Computed values

* monoclinic ZrO2 (space group P21/c), N on O's site next to N on O's site, charge -1, spin 1/2, on the O site with 4 Zr at a mean 2.21 Å and the O site with 4 Zr at a mean 2.21 Å, about Ci symmetry, nucleus: Zr with 6 O at 2.07 to 2.27 Å and 1 N at 2.27 Å, 2.27 Å from the atom with the most spin, mean of 2 alike: hybrid DFT (HSE06) (remark: this charge is never the stable one; the isotropic part lacks core polarization) ⁹¹Zr anisotropic hyperfine coupling constant b (A∥ = a + 2b) -3.25 MHz
* HfZrO4 (space group No. 7), defect pair of a vacant O site and an Y substitutional on Zr, polar orthorhombic phase, Hf and Zr in alternate (001) planes, charge +2, spin 1/2, on the O site with 1 Hf and 2 Zr at a mean 2.11 Å, about C1 symmetry, nucleus: Zr with 7 O at 2.02 to 2.27 Å, 3.07 Å from the atom with the most spin: PBEsol on HSE06 geometries (remark: the isotropic part lacks core polarization) ⁹¹Zr anisotropic hyperfine coupling constant b (A∥ = a + 2b) -0.47 MHz